Computed values

r2SCAN on HSE06 geometries run on hexagonal GaN, Os at the Ga position, charge +2, spin 1/2, about Cs symmetry, nucleus: Ga with 4 N at 1.93 to 2.03 Å, 3.27 Å from the atom with the most spin, mean of 2 alike (remark: the isotropic part lacks core polarization; in a test radical the isotropic part was over 25% off the all-electron value) finished: Fermi contact term for ⁶⁹Ga = 23.0 MHz, axial hyperfine coupling constant b of ⁶⁹Ga (with A∥ = a + 2b) = 4.87 MHz
r2SCAN on HSE06 geometries run on β-Ga₂O₃ in C2/m, monoclinic, defect pair of Be at the Ga position and Sn at the Ga position, charge +1, spin 1/2, on the Ga site with 4 O at a mean 1.84 Å and the Ga site with 6 O at a mean 2.00 Å, about Cs symmetry, nucleus: Ga with 4 O at 1.83 to 1.88 Å, 4.39 Å from the atom with the most spin (remark: the isotropic part lacks core polarization; in a test radical the isotropic part was over 25% off the all-electron value) finished: Fermi contact term for ⁶⁹Ga = -3.27 MHz, axial hyperfine coupling constant b of ⁶⁹Ga (with A∥ = a + 2b) = 0.20 MHz
hybrid DFT (HSE06) run on cubic GaAs, defect pair of Be at the Ga position and an As monovacancy, charge -1, spin 1/2, about Cs symmetry, nucleus: Ga with 3 As at 2.49 Å, with the most spin (remark: this charge is never the stable one; the isotropic part lacks core polarization) finished: Fermi contact term for ⁶⁹Ga = 2198 MHz, axial hyperfine coupling constant b of ⁶⁹Ga (with A∥ = a + 2b) = 69.5 MHz